## CoS (F-43m), no spin
r²SCAN results
ΔHf: -0.28 eV per atom
experimental value: CoS (P63/mmc): formation enthalpy = -20.2 kcal/mol, or -0.438 eV/atom (298 K)

## V2CN (P4/mmm, #123)
r²SCAN results
ΔHf: -0.86 eV per atom